Simulation summary

[DFT-HSE06] F_O in amorphous In-Ga-Zn-O (In:Ga:Zn = 1:3:6), site: O, original bonds: Zn 1.97/1.97/1.98/2.07 Å, Fermi level: CBM, reference states: ½F2 and ½O2 (remark: a learned potential made the glass; not checked against measurements; one site in one model; the ion has left its site, so it's more like an interstitial near a neutral vacancy): E_f (q = -1) = 0.22 eV
[PBEsol ΔSCF on r2SCAN+rVV10 geometries] clean (110) surface of tungsten, surface W atom (bonded to 10 W, and to N of the adsorbate; 0.1 Å above the adsorbate-free surface's top heavy atom) beside intact adsorbed aniline, 0.88 nm⁻² coverage (remark: its lab check passed, but had no case like this): W 4f7/2 core-electron binding energy (CEBE) from E_F on a scale anchored to one measured line = 31.34 eV, W 4f7/2 CLS relative to the substrate component = -0.05 eV
[r2SCAN + a Boltzmann size-effect model] hexagonal BaAg5 intermetallic (P6/mmm), single-crystalline, (10-10) top surface, I ∥ [0001], specularity parameter p = 0 at all surfaces (remark: not checked against measurements; its bulk resistivity comes from a calculation that missed its lab check): ρ(295 K) of a square wire, w = h = 5 nm = 24.7 μΩ-cm, ρ(295 K) of a square wire, w = h = 10 nm = 18.2 μΩ-cm, ρ(295 K) of a square wire, w = h = 20 nm = 15.2 μΩ-cm
[r2SCAN ΔSCF on r2SCAN+rVV10 geometries] fluorinated bixbyite Y2O3(111) surface (9.3 F/nm²), surface Y atom (bonded to 4 O and 3 F; 1.3 Å below the surface's top heavy atom; one of 8 alike) (remark: its lab check passed, but had no case like this; one of several forms of this termination; its calibration, in a metal, may not carry over; less sure for a transition metal in a compound): Y 3d5/2 core ionization energy (vacuum-level reference, calibrated using one measured peak) = 161.88 eV
[r2SCAN+rVV10] single adatom of Mo on Co(0001) with one quarter of its top-layer sites taken by Ga (remark: this method missed its lab check on metal adatoms; the added element's arrangement is assumed): E_b of the adatom relative to the free atom (negative = bound) = -2.788 eV
[r2SCAN with half a core hole] a-InZnO (In:Zn = 1:3), O atom (of a hydroxyl; neighbours Zn at 2.04 Å (which has 5 O), Zn at 2.10 Å (4 O), In at 2.32 Å (6 O); H at 0.970 Å; 0.97 Å from the defect) at interstitial H (charge +1; as a hydroxyl; nearest metals Zn at 2.4 Å, Zn at 2.4 Å, Zn at 2.4 Å, In at 2.5 Å and In at 2.7 Å), broadening of 1 eV, energy axis shifted so the ZnO peak matches experiment (remark: not checked against measurements; a learned potential made the glass): O K-edge σ_abs at peak 1 of 2 = 1.23 Mb, O K-edge XAS intensity at the top of peak 2 of 2 (as a cross section) = 1.01 Mb
[CCSD(T)//PBE0-D3(BJ)] gas-phase reaction Hf(OEt)4 + HF → HfF(OEt)3 + EtOH (remark: not checked against measurements): ΔrH(298 K) = -42.4 kJ mol⁻¹
[TASK on r2SCAN+rVV10 geometries] 2H-WS2 (P63/mmc) with V on 4.17% of the W sites (7.7×10²⁰ cm⁻³), bulk layered crystal, periodic array of neutral dopants, at the undoped r2SCAN+rVV10 lattice, no spin-orbit coupling (remark: the same calculation in HSE06 missed its lab check): optical effective mass of holes m*_opt = 0.787 m_0, bare plasma frequency ω_p = 1.16 eV
[RPA@PBEsol//r2SCAN+rVV10] SiH4 adsorbed on amorphous InGaZnO4 with 6.9 OH per nm², coverage 0.86 per nm², intact (remark: not checked against measurements; one small patch, and a learned potential made the glass; the surface is metastable, as it has a lower form): adsorption energy (negative if bound) = -0.24 eV
[RPBE//rev-vdW-DF2] the reaction CH2N* → HCN* + H* on Si-terminated NiSi2(111) (remark: the barrier may be too low, as DFT didn't follow the whole path): forward activation barrier from the adsorbed reactant = 1.34 eV
[DFT-r2SCAN] ZrIr (Cmcm) (remark: not checked against measurements): ballistic-limit conductance per cross-sectional area, current crossing the (001) plane = 0.357 ×10¹⁵ S/m², ballistic-limit conductance per cross-sectional area, current crossing the (100) plane = 0.613 ×10¹⁵ S/m², ballistic-limit conductance per cross-sectional area, current crossing the (010) plane = 0.210 ×10¹⁵ S/m², ballistic-limit conductance per cross-sectional area, current crossing the (110) plane = 0.606 ×10¹⁵ S/m², ballistic-limit conductance per cross-sectional area, current crossing the (101) plane = 0.552 ×10¹⁵ S/m², ballistic-limit conductance per cross-sectional area, current crossing the (011) plane = 0.351 ×10¹⁵ S/m²
[DFT-PBEsol] Mg-doped m-HfO2 (P21/c), 3.12 cat% Mg, with 1.56% compensating O vacancies, lattice-matched to the polar phase's (001) plane under +1% biaxial strain, own minimum-energy orientation, cation disorder from a single Hf31MgO63 SQS (remark: not checked against measurements): shortest axis of the pseudocubic unit cell = 5.066 angstrom, intermediate pseudocubic lattice parameter = 5.225 angstrom, longest pseudocubic lattice parameter = 5.273 angstrom
[PBE0-D3(BJ)//ωB97X-D3(BJ)] gas-phase ion-pair formation e⁻ + Al(acac) → Al⁺ + acac⁻ + e⁻, acac: acetylacetonato (remark: not checked against measurements): 0 K thermochemical threshold energy = 8.45 eV
[r2SCAN+rVV10] OH-covered wurtzite CoO(0001) (5.7 bridging OH/nm²) as a model for the native oxide on Co, reaction Hacac → acac* + H* (by O-H scission; Hacac = acetylacetone (enol)), A = 1.40 nm² per cell (remark: this method missed its lab check on barriers; a higher saddle may lie on the way; the saddle may be that of another motion): transition-state energy relative to the separated reactants = -1.59 eV, largest barrier from a minimum on the path itself = 0.08 eV
[transition-state theory on optB88-vdW//r2SCAN+rVV10 (no better than guessing on published processes)] Cu2O(100) representing native copper oxide (bridging OH density 5.6 nm⁻²) versus a-SiO2 (OH density 4.1 nm⁻²), initial uptake of WF6 with no inhibitor, under 10 Pa of precursor (remark: r2SCAN+rVV10 missed its lab check on sticking probabilities; first steps on ideal surfaces, not a film's selectivity; one patch of a glass that a learned potential made; the slab has a lower form; this approach missed its lab check on selectivity): log10(rate on oxidised Cu / rate on SiO2) at 250 °C = 2.2, log10(rate on oxidised Cu / rate on SiO2) at 400 °C = 2.0, log10(rate on oxidised Cu / rate on SiO2) at 550 °C = 1.8
[DFT-r2SCAN] a-InGaZnO (In:Ga:Zn = 1:3:2), In atom (bonded to 5 O; 2.77 Å from the defect) at interstitial H (charge -1; as a hydroxyl; nearest metals Zn at 2.3 Å, Ga at 2.4 Å, Ga at 2.4 Å, In at 2.8 Å and In at 3.2 Å) (remark: not checked against measurements; a learned potential made the glass; metals trap two of the electrons, and in HSE06 such forms are almost never as stable as charge +1; includes a lasting rearrangement of the glass; without the cell's charged background, about 0.2 eV higher per unit of positive charge; with the core hole its sign may differ): In 1s binding energy shift without final-state effects, relative to the In average in the defect-free film = 0.25 eV, initial-state ΔBE(In 1s) vs. the same atom without the defect = 0.30 eV
[optB88-vdW//rev-vdW-DF2] the reaction MoOCl4* + BH2* → MoOCl3* + BH2Cl* on Mo(321) (remark: this method puts whole depositions too far uphill): reaction energy with each species adsorbed separately = -0.12 eV
[rev-vdW-DF2 on r2SCAN+rVV10 geometries] hydrogenated a-Si containing 10 atomic percent hydrogen (represented by H12Si108), one N2 molecule, at the bottleneck of a single glass model, 11-ring of Si atoms, centered 1.28 Å from the nearest atom of the undeformed glass, closest gas–glass pair N–H at 2.22 Å (remark: not checked against measurements; a learned potential made the glass; for the intact gas, which may also react with the glass; the gas is partly an ion, which semilocal DFT favours): E_a for permeation (highest transition state on the easiest route through the glass vs. the free gas) = 2.38 eV, migration energy E_m (deepest site to the peak of the lowest-barrier path across the glass) = 2.02 eV
[LC-ωPBE-D3(BJ)/SMD//B3LYP-D4] OH⁻-mediated Si–N bond scission in the SiBN model cluster Si(NH2)3-NHBH2 in water, 3 additional explicit water molecules, 1 M etchant, associative mechanism (remark: this method missed its lab check; the change with temperature is unreliable; ωB97M-V's Si-N barriers are far below those from measured etch rates): log10 k (Eyring, per bond, k in s⁻¹, 80 °C, 1 M etchant) = -0.4
[scalar-relativistic PBE0] isolated neutral Ti–Fe diatomic system, lowest-energy state found, with respect to the isolated atoms (remark: not checked against measurements): pair interaction energy at an interatomic distance of 0.5 Å = 1045.2 eV, pair interaction energy at an interatomic distance of 0.6 Å = 528.5 eV, pair interaction energy at an interatomic distance of 0.7 Å = 276.8 eV, pair interaction energy at an interatomic distance of 0.8 Å = 151.8 eV, pair interaction energy at an interatomic distance of 0.9 Å = 85.79 eV, pair interaction energy at an interatomic distance of 1 Å = 48.24 eV
[LC-ωPBE + transition-state theory with a kT/h prefactor] C dangling bond (three Si back bonds) near the interface of SiO2 with the polar faces of 4H-SiC, 0.8 Å into the 4H-SiC from interface 2, the C face, (000-1), of 4H-SiC against SiO2, total charge 0, reaction: C• + H2 → C-H + H (remark: one path at one site in one model; the same calculation in HSE06 missed its lab check): base-10 logarithm of the zero-point-corrected forward rate in s⁻¹ at 125 °C = 4.1, base-10 logarithm of the zero-point-corrected forward rate in s⁻¹ at 400 °C = 8.0, zero-point-corrected log10 of the reverse reaction rate in s⁻¹ at 125 °C = 4.1, zero-point-corrected log10 of the reverse reaction rate in s⁻¹ at 400 °C = 8.0
[transition-state theory on r2SCAN+rVV10] Si28B6P4O75 model of BPSG with three B and two P for every 14 Si, reaction B-O + HF → B-F + H-O of one molecule with one B-O bond, attack on B in one BO3 unit, breaking a representative 1.36 Å bond to the O that bridges 1 B and 1 Si at 124° (remark: not checked against measurements; the glass is a bond-switching model; the attacked bond doesn't fully break; no tunnelling or back reaction): log10(A/s⁻¹) at 25 °C (ZPE term included in A) = 13.2, intrinsic rate constant at 400 °C with the molecule in place at the bond (log10 of the value in s⁻¹) = 3.0, log10 per-bond rate (s⁻¹, equilibrated with 1 bar of gas, 400 °C) = -0.4, log10(A/s⁻¹) at 400 °C (ZPE term included in A) = 12.4, intrinsic rate constant at 900 °C with the molecule in place at the bond (log10 of the value in s⁻¹) = 6.7, log10 per-bond rate (s⁻¹, equilibrated with 1 bar of gas, 900 °C) = 2.2
[TASK] oxygen vacancy (V_O) close to the interface between amorphous SiO2 and amorphous InGaZnO4, site in the amorphous InGaZnO4 film, 3.3 Å off interface 1, bonds to 1 gallium, 1 indium and 2 zinc (remark: one site in one model; the glass itself may hold the carrier; includes a wider rearrangement of the stack; not converged with the cell's size; a lower structure may be missing; the same calculation in HSE06 missed its lab check): defect level (+2/0) above E_V of a-InGaZnO4 = 2.14 eV
[harmonic transition-state theory on rev-vdW-DF2] the reaction Ni(EtCp)* → Ni(cyclo[C(CHCH3)CHCHCHCH])* + H* on Ni(111) (remark: this method missed its lab check on barriers): decadic logarithm of the forward rate coefficient in s⁻¹ at 200 °C = 5.9, decadic logarithm of the forward rate coefficient in s⁻¹ at 300 °C = 7.1, decadic logarithm of the forward rate coefficient in s⁻¹ at 400 °C = 7.9, log10 of the site-normalized backward rate constant in s⁻¹ at unit coverages, 300 °C = 5.5